GaIn2Zr (space group P4/mmm, tetragonal) | r²SCAN | density of states within about 0.2 eV of the Fermi level 0.374 states/eV per atom | mean Fermi velocity 6.908 10⁵ m/s | Drude plasma energy (mean over directions) 5.476 eV | Drude plasma energy (in the basal plane) 5.587 eV | Drude plasma energy (along c) 5.249 eV | resistivity times mean free path, ρλ (mean over directions) 13.87 10⁻¹⁶ Ω m²
AgZr2Sc2 (space group I4/mmm, tetragonal) | r²SCAN | density of states within about 0.2 eV of the Fermi level 1.207 states/eV per atom | Drude plasma energy (mean over directions) 3.632 eV | Drude plasma energy (in the basal plane) 3.882 eV | Drude plasma energy (along c) 3.072 eV | resistivity times mean free path, ρλ (mean over directions) 11.77 10⁻¹⁶ Ω m² | resistivity times mean free path, ρλ (in the basal plane) 10.53 10⁻¹⁶ Ω m²
GaInTe (space group P3m1, trigonal), -2% [0001] uniaxial strain | LDA | density of states within about 0.2 eV of the Fermi level 0.306 states/eV per atom | mean Fermi velocity 7.472 10⁵ m/s | energy relative to the unstrained cell 0.765 meV/atom | uniaxial stress, positive in tension -0.541 GPa
CuZrSn (space group P63mc) | r²SCAN | density of states within about 0.2 eV of the Fermi level 0.374 states/eV per atom | Drude plasma energy (mean over directions) 2.843 eV | Drude plasma energy (in the basal plane) 1.823 eV | Drude plasma energy (along c) 4.195 eV | resistivity times mean free path, ρλ (mean over directions) 24.82 10⁻¹⁶ Ω m² | resistivity times mean free path, ρλ (in the basal plane) 57.12 10⁻¹⁶ Ω m²
Y2ZnSb4 (space group P-4m2) | r²SCAN | density of states within about 0.2 eV of the Fermi level 0.310 states/eV per atom
V3N (space group P6322), on the lattice of Fe3N | optB86b-vdW | density of states within about 0.2 eV of the Fermi level 1.133 states/eV per atom
Mn3Nb2Sc (space group P4/mmm, tetragonal), at 2 GPa | r2SCAN+SOC (remark: doubtful: the cells may be in different spin or electronic states, so their differences needn't come from the stated change) | density of states within about 0.2 eV of the Fermi level 0.678 states/eV per atom | largest spin moment on one atom 2.685 μB | largest orbital moment on one atom, in size 0.011 μB
MoNbTa (space group Imma, orthorhombic), in the ZrNbMo lattice | GGA-PBEsol | density of states within about 0.2 eV of the Fermi level 0.488 states/eV per atom | Drude plasma energy (mean over directions) 4.283 eV | resistivity times mean free path, ρλ (mean over directions) 15.48 10⁻¹⁶ Ω m²